| Crystal | Symmetry | Theory | Result |
|---|---|---|---|
| NbNi5Cu2 | I4/mmm, #139 | r²SCAN | Re εr at 633 nm wavelength -7.9; imaginary part of the dielectric constant at a wavelength of 633 nm 32 |
| CuSb2 | P-3m1 | r2SCAN+rVV10 | small-sphere absorption in water over the 400–700 nm range 8.5 μm²/μm³; small-sphere absorption in water over the 700–1350 nm range 2.2 μm²/μm³ |